Be impurity in cubic trinickel silicide (Ni3Si) [Pm-3m, No. 221] (chemical potentials bounded by the elemental phases or spontaneous vacancy formation, competing compounds not considered) was studied in r²SCAN (remark: this method missed its lab check; this route is in doubt), where its Q (V_Ni mechanism, equilibrium, Ni-rich, from the most stable site) equals 2.97 eV and its equilibrium activation energy for diffusion by the Ni vacancy mechanism, relative to its most stable site (Si-rich limit) equals 2.07 eV.